Simulation summary

Q: What does r²SCAN give for near-interface V_N, SiO$_2$ on the polar faces of Al$_{0.25}$Ga$_{0.75}$N (0.7 Å into the Al0.25Ga0.75N from interface 2, the N face, (000-1), of Al0.25Ga0.75N against SiO2, total charge +1, reaction: among the atoms of the N vacancy + H2, a step that breaks Al-H, Ga-H, Ga-H and Si-H and forms Al-H, Ga-H, Ga-H and Si-H) (remark: one path at one site in one model; a more direct path may be much lower; not checked against measurements)?
A: The energy barrier from the initial state to the transition state is 2.78 eV and the reverse barrier is 2.78 eV.

Task: estimate the HSE06 result for a Si dangling bond (backed by three Si) near the interface of SiO2 on Si(001) (0.7 Å into the Si from interface 2, total charge 0, reaction: Si-H → bare Si + H in a nearby bond) (remark: one path at one site in one model; this method missed its lab check).
Answer: energy barrier from the initial state to the transition state 2.33 eV

Task: estimate the r²SCAN result for a regular O atom near the interface of SiO2 on 4H-SiC(1-100) (1.1 Å into the amorphous SiO2 from interface 1, total charge +1, reaction: H in a bond of the channel → H on the interface's O) (remark: one path at one site in one model; not checked against measurements).
Answer: energy barrier from the initial state to the transition state 1.20 eV, reverse barrier 1.94 eV and reaction energy -0.74 eV

Task: estimate the HISS result for a Si dangling bond (backed by two Si and one Ge, a centre of the Pb family) near the interface of SiO2 on Si0.75Ge0.25(001) strained to Si (0.9 Å into the Si0.75Ge0.25 from interface 1, total charge 0, reaction: Si-H + H2S → Si-SH + H2) (remark: one path at one site in one model; the reactants have a lower arrangement; not checked against measurements).
Answer: energy barrier from the initial state to the transition state 1.42 eV

Q: What does HSE06 give for a Ga dangling bond back-bonded to three As atoms near the Al$_2$O$_3$/In$_{0.5}$Ga$_{0.5}$As(110) interface (0.8 Å into the In0.5Ga0.5As from interface 2, the lower (110) face of In0.5Ga0.5As against Al2O3, total charge 0, reaction: Ga-H → H in one of that atom's back bonds) (remark: one path at one site in one model; the bonds that change differ from those named; not checked against measurements)?
A: The energy barrier from the initial state to the transition state is 1.54 eV, the reverse barrier is 0.49 eV and the reaction energy is 1.04 eV.

Task: estimate the HSE06 result for a regular Si-O bond near the interface of HfO2 on Si(001) (0.4 Å into the Si from interface 1, the upper (001) face of Si against HfO2, total charge 0, reaction: among the atoms of Si-O + HF, a step that breaks Si-O, Hf-O, O-Hf, O-H, Hf-F, Hf-O, O-Hf, Hf-O and Hf-F and forms Si-F, O-H, O-Hf, O-Hf, Hf-O, Hf-O and O-Hf) (remark: one path at one site in one model; a more direct path may be much lower; may include a change elsewhere in the stack; not checked against measurements).
Answer: energy barrier from the initial state to the transition state 2.62 eV and reverse barrier 0.31 eV

Task: estimate the RPBE result for an O vacancy near the interface of HfO2/SiO2 on Si(001) (model 2) (0.5 Å into the Si from interface 1, the upper (001) face of Si against SiO2, total charge 0, reaction: Si-Si + H2O → Si-OH + H-Si) (remark: one path at one site in one model; not checked against measurements).
Answer: energy barrier from the initial state to the transition state 1.56 eV, reverse barrier 1.43 eV and reaction energy 0.13 eV

Q: What does r2SCAN+rVV10 give for an N dangling bond (backed by three Ga) near the interface of SiO$_2$ on the polar faces of GaN (0.9 Å into the GaN from interface 2, the N face, (000-1), of GaN against SiO2, total charge 0, reaction: N-H + H′2 → N-H′ + HH′) (remark: one path at one site in one model; not checked against measurements)?
A: The energy barrier from the initial state to the transition state is 2.43 eV, the reverse barrier is 2.43 eV and the reaction energy is 0.00 eV.

Task: estimate the RPBE result for threefold-coordinated Ge atom bonded to two Ge and one O, close to the SiO$_2$/Ge(001) interface (0.6 Å into the Ge from interface 1, total charge 0, reaction: Ge• + HCl → Ge-Cl + H) (remark: one path at one site in one model; a route with other bond changes is lower; the released atom ends up bonded, not free; an end point may not be fully relaxed; may include a change elsewhere in the stack; more than one step, with one saddle converged; the path dips below its start; not checked against measurements).
Answer: energy barrier from the initial state to the transition state 1.02 eV

Task: estimate the r²SCAN result for a Ga dangling bond (backed by three N) near the interface of HfO2 on GaN(0001) (0.7 Å into the GaN from interface 1, the Ga face, (0001), of GaN against HfO2, total charge 0, reaction: Ga-H + HF → Ga-F + H2) (remark: one path at one site in one model; not checked against measurements).
Answer: energy barrier from the initial state to the transition state 0.65 eV, reverse barrier 1.14 eV and reaction energy -0.49 eV

Q: What does HISS give for O vacancy near the amorphous HfO$_2$/amorphous SiO$_2$ interface (2.0 Å into the amorphous HfO2 from interface 2, total charge +1, reaction: H in the O vacancy → the vacancy + H on a nearby anion) (remark: one path at one site in one model; not checked against measurements)?
A: The energy barrier from the initial state to the transition state is 3.49 eV, the reverse barrier is 0.90 eV and the reaction energy is 2.60 eV.

Task: estimate the r²SCAN result for an N dangling bond (backed by two Si) near the interface of Si3N4 on Si(001) (1.6 Å into the amorphous Si3N4 from interface 1, total charge -1, reaction: N-H + H in a bond of the channel → bare N + H2) (remark: one path at one site in one model; the bonds that change differ from those named; not checked against measurements).
Answer: energy barrier from the initial state to the transition state 2.28 eV, reverse barrier 0.54 eV and reaction energy 1.74 eV